| Formula | Case | Functional | Remark | E(pre-reaction complex) − E(empty glass) − E(free molecule) [eV] |
|---|---|---|---|---|
| vitreous Si2N2O | reaction Si-N + H2 → Si-H + H-N of one molecule with one Si-N bond, single representative site, d(Si–N) = 1.69 Å, attacked Si coordination: 1 O + 3 N, leaving N coordination: 3 Si, ∠Si–N–Si = 90° and 156° to the breaking bond | r²SCAN on r²SCAN+rVV10 geometries | not checked against measurements; a learned potential made the glass | 0.43 |
| a-SiN:H ([H] = 20 at.%, cell composition Si44N62H26) | reaction Si-H + H2S → Si-SH + H2 of one molecule with one Si-H bond, for a single site chosen for its low-energy transition state, bond length 1.48 Å, the Si under attack bound to 1 H and 3 N and the departing H to 1 Si | rev-vdW-DF2 on r²SCAN+rVV10 geometries | not checked against measurements; the glass is a bond-switching model | -0.80 |
| amorphous Si4O5N2 | reaction Si-O + HF → Si-F + H-O of one molecule with one Si-O bond, at one 1.61 Å bond picked as typical, with the attacked Si bonded to 2 O and 2 N, and the leaving O to 2 Si at an angle of 167° to the bond | PBE0-D3(BJ) on r²SCAN+rVV10 geometries | not checked against measurements; a learned potential made the glass | -0.30 |
| SiO2 (amorphous, Si:OH = 6:1, model formula Si36O75H6) | reaction Si-O + HF → Si-F + H-O of one molecule with one Si-O bond, at one Si–O–Si linkage of 138°, 1.62 Å breaking bond selected for a low-energy final state, target Si bonded to 4 O, leaving O to 2 Si | rev-vdW-DF2 on r²SCAN+rVV10 geometries | not checked against measurements; the glass is a bond-switching model | -0.54 |
| vitreous SiO2 | reaction Si-O + H2 → Si-H + H-O of one molecule with one Si-O bond, for one representative 1.63 Å Si–O bond, attacked Si coordinated by 4 O, leaving O by 2 Si, Si–O–Si angle 142° | r²SCAN on r²SCAN+rVV10 geometries | not checked against measurements; a learned potential made the glass | -0.04 |
| Si-rich hydrogenated amorphous silicon nitride (a-SiN:H, 13 at.% H, Si52N56H16 supercell) | reaction Si-Si + H2O → Si-OH + H-Si of one molecule with one Si-Si bond, one site selected for a low-lying transition state, d(Si–Si) = 2.6 Å, attacked Si with 2 N and 2 Si neighbors, leaving Si with 1 N and 3 Si, ∠ at the latter = 109°, 112° and 126° from this bond | rev-vdW-DF2 on r²SCAN+rVV10 geometries | not checked against measurements; the glass is a bond-switching model | -0.67 |
| Si27C18O45H54 model of organosilicate glass (SiCOH) with a methyl-to-silicon ratio of 2:3 | reaction Si-O + HF → Si-F + H-O of one molecule with one Si-O bond, for one 1.63 Å Si–O bond selected for low transition-state energy, attacked Si coordinated by 3 O and 1 C, leaving O by 2 Si, Si–O–Si angle 134° | PBE0-D3(BJ) on r²SCAN+rVV10 geometries | not checked against measurements; the glass is a bond-switching model | -0.38 |
| amorphous SiCN:H with a hydrogen content of 39 at.% (simulation cell Si36N22C28H54) | reaction Si-H + H2 → Si-H + H2 of one molecule with one Si-H bond, at one 1.46 Å Si–H bond selected for a low product energy, attacked Si coordinated by 1 H and 3 N, leaving H by 1 Si | r²SCAN+rVV10 | not checked against measurements; the glass is a bond-switching model | -0.02 |
| a-SiOC (9 at.% C, H-free, Si42C10O64 supercell) | reaction Si-C + H2 → Si-H + H-C of one molecule with one Si-C bond, for cleavage of one typical Si–C bond of length 1.92 Å, Si center bound to 2 O and 2 C, departing C bound to 4 Si, angles at C of 100°, 110° and 113° to the bond | r²SCAN+rVV10 | not checked against measurements; the glass is a bond-switching model | 1.46 |
| amorphous SiOCN (hydrogen content 11 at.%, cell composition Si40O40N18C10H14) | reaction Si-N + NH3 → Si-NH2 + H-N of one molecule with one Si-N bond, at one 1.75 Å bond picked for a low transition state and for a low product, with the attacked Si bonded to 2 O and 2 N, and the leaving N to 3 Si at angles of 125° and 126° to the bond | rev-vdW-DF2 on r²SCAN+rVV10 geometries | not checked against measurements; the glass is a bond-switching model | -0.63 |
| Si30C10O55H30 model of organosilicate glass (SiCOH) with a methyl-to-silicon ratio of 1:3 | reaction Si-CH3 + HCl → Si-Cl + CH4 of one molecule with one Si-CH3 bond, a single 1.84 Å bond, picked for its low TS energy, between the attacked Si (bound to 3 O, 1 C) and the leaving C (bound to 3 H, 1 Si, angles to the bond 110°, 111°, 112°) | rev-vdW-DF2 on r²SCAN+rVV10 geometries | not checked against measurements; the glass is a bond-switching model | -0.38 |
| vitreous TiO2 | reaction Ti-O + H2 → Ti-H + H-O of one molecule with one Ti-O bond, single typical site: bond length 1.92 Å, Ti under attack with 6 O neighbors, departing O with 3 Ti neighbors and angles to the bond of 97° and 155° | PBE0-D3(BJ) on r²SCAN+rVV10 geometries | not checked against measurements; a learned potential made the glass; other bonds change too; the search is unsure in glasses with a metal | 0.66 |
| amorphous Si40O70 (SiOₓ, x = 1.75) | reaction Si-Si + HF → Si-F + H-Si of one molecule with one Si-Si bond, one site selected for a low-lying transition state, d(Si–Si) = 2.37 Å, attacked Si with 3 O and 1 Si neighbors, leaving Si with 3 O and 1 Si, ∠ at the latter = 107°, 110° and 112° from this bond | r²SCAN on r²SCAN+rVV10 geometries | not checked against measurements; the glass is a bond-switching model | -0.38 |
| P-doped silica glass (PSG, atomic P/Si = 1/8, Si32P4O74 supercell) | reaction Si-O + HBr → Si-Br + H-O of one molecule with one Si-O bond, single 1.63 Å bond picked for low TS energy, attacked Si 4-fold coordinated by O, leaving O 2-fold coordinated by Si, bond angle at that O 127° | rev-vdW-DF2 on r²SCAN+rVV10 geometries | not checked against measurements; the glass is a bond-switching model | -0.24 |
| organosilicate glass (SiCOH) with CH3/Si = 1 (Si22C22O33H66 model) | reaction Si-CH3 + H2 → Si-H + CH4 of one molecule with one Si-CH3 bond, a single 1.85 Å bond, picked for its low TS energy, between the attacked Si (bound to 2 O, 2 C) and the leaving C (bound to 3 H, 1 Si, angles to the bond 111°, 111°, 113°) | PBE0-D3(BJ) on r²SCAN+rVV10 geometries | not checked against measurements; the glass is a bond-switching model | -0.10 |
| fluorosilicate glass (SiOF) with 7% F (modelled as Si36F8O68) | reaction Si-F + HF → Si-F + HF of one molecule with one Si-F bond, at one 1.58 Å bond picked as typical, with the attacked Si bonded to F at 1.58, O at 1.60, O at 1.61 and O at 1.61 Å, and the leaving F to 1 Si | r²SCAN on r²SCAN+rVV10 geometries | not checked against measurements; the glass is a bond-switching model | -0.29 |
| amorphous SiBCN (hydrogen content 8 at.%, cell composition Si28B24N54C8H10) | reaction B-C + H2 → B-H + H-C of one molecule with one B-C bond, for a single 1.64 Å bond selected for its low transition-state energy, attacked B coordinated by 1 N and 2 C, leaving C by 2 B and 2 Si at 91°, 117° and 121° to that bond | rev-vdW-DF2 on r²SCAN+rVV10 geometries | not checked against measurements; the glass is a bond-switching model; this glass's gap and easiest reactions may be those of defects | -0.19 |
| BPSG with an atomic ratio B:P:Si = 3:2:14 (modeled as Si28B6P4O75) | reaction B-O + H2 → B-H + H-O of one molecule with one B-O bond, one representative 1.37 Å B–O bond in a 138° B–O–Si linkage, with 3 O ligands on the attacked B and 1 B and 1 Si on the leaving O | PBE0-D3(BJ) on r²SCAN+rVV10 geometries | not checked against measurements; the glass is a bond-switching model | -0.11 |
| vitreous Zn2SiO4 | reaction Si-O + HF → Si-F + H-O of one molecule with one Si-O bond, one site chosen for a low-lying TS, bond length 1.64 Å, attacked Si neighbors: 4 O, leaving O neighbors: 1 Si + 2 Zn, angles to the bond: 108°, 125° | rev-vdW-DF2 on r²SCAN+rVV10 geometries | not checked against measurements; a learned potential made the glass; other bonds change too; the search is unsure in glasses with a metal; the molecule is no longer intact at the start; includes a lasting rearrangement of the glass | -0.76 |
| amorphous SiCN:H with a hydrogen content of 21 at.% (simulation cell Si46N32C26H28) | reaction Si-H + NH3 → Si-NH2 + H2 of one molecule with one Si-H bond, for a single site chosen for its low-energy transition state, bond length 1.49 Å, the Si under attack bound to 1 H and 3 N and the departing H to 1 Si | rev-vdW-DF2 on r²SCAN+rVV10 geometries | not checked against measurements; the glass is a bond-switching model; this glass's gap and easiest reactions may be those of defects | -0.46 |
| a-SiC:H with 42 at.% H (modeled as Si40C44H60) | reaction Si-C + H2O → Si-OH + H-C of one molecule with one Si-C bond, for cleavage of one typical Si–C bond of length 1.86 Å, Si center bound to 1 H and 3 C, departing C bound to 4 Si, angles at C of 95°, 104° and 109° to the bond | PBE0-D3(BJ) on r²SCAN+rVV10 geometries | not checked against measurements; the glass is a bond-switching model | -0.21 |
| vitreous HfSiO4 | reaction Si-O + H2O → Si-OH + H-O of one molecule with one Si-O bond, for one representative 1.62 Å Si–O bond, attacked Si coordinated by 4 O, leaving O by 2 Si, Si–O–Si angle 140° | r²SCAN on r²SCAN+rVV10 geometries | not checked against measurements; a learned potential made the glass; other bonds change too; the search is unsure in glasses with a metal | -1.05 |
| Si32C16O48H32 model of organosilicate glass (SiCOH) in which one bridge in four is CH2 | reaction Si-O + HCl → Si-Cl + H-O of one molecule with one Si-O bond, for one 1.63 Å Si–O bond selected for low transition-state energy, attacked Si coordinated by 3 O and 1 C, leaving O by 2 Si, Si–O–Si angle 130° | r²SCAN+rVV10 | not checked against measurements; the glass is a bond-switching model | -0.48 |
| vitreous Zr2Al2O7 | reaction Al-O + H2O → Al-OH + H-O of one molecule with one Al-O bond, at a representative 2.08 Å Al–O bond, attacked Al coordinated by 5 O, leaving O by 2 Al and 2 Zr at 91°, 94° and 109° to the bond | r²SCAN on r²SCAN+rVV10 geometries | not checked against measurements; a learned potential made the glass; other bonds change too; the search is unsure in glasses with a metal | 1.14 |
| vitreous HfO2 | reaction Hf-O + NH3 → Hf-NH2 + H-O of one molecule with one Hf-O bond, single representative site, r(Hf–O) = 2.2 Å, 6 O on the attacked Hf, 4 Hf on the leaving O, angles to the bond 99°/102°/105° | r²SCAN on r²SCAN+rVV10 geometries | not checked against measurements; a learned potential made the glass; other bonds change too; the search is unsure in glasses with a metal | -0.21 |
| vitreous HfAl2O5 | reaction Al-O + H2O → Al-OH + H-O of one molecule with one Al-O bond, one site chosen for a low-lying TS, bond length 1.71 Å, attacked Al neighbors: 4 O, leaving O neighbors: 2 Al + 1 Hf, angles to the bond: 123°, 128° | PBE0-D3(BJ) on r²SCAN+rVV10 geometries | not checked against measurements; a learned potential made the glass; other bonds change too; the search is unsure in glasses with a metal | -0.39 |
| vitreous Al2O3 | reaction Al-O + CH3OH → Al-OCH3 + H-O of one molecule with one Al-O bond, single representative site, r(Al–O) = 1.91 Å, 5 O on the attacked Al, 4 Al on the leaving O, angles to the bond 91°/92°/156° | rev-vdW-DF2 on r²SCAN+rVV10 geometries | not checked against measurements; a learned potential made the glass; other bonds change too; the search is unsure in glasses with a metal; includes a lasting rearrangement of the glass | 3.07 |
| vitreous La2Si2O7 | reaction La-O + H2O → La-OH + H-O of one molecule with one La-O bond, single representative site, r(La–O) = 2.43 Å, 8 O on the attacked La, 1 Si + 2 La on the leaving O, angles to the bond 108°/157° | PBE0-D3(BJ) on r²SCAN+rVV10 geometries | not checked against measurements; a learned potential made the glass; other bonds change too; the search is unsure in glasses with a metal | -0.12 |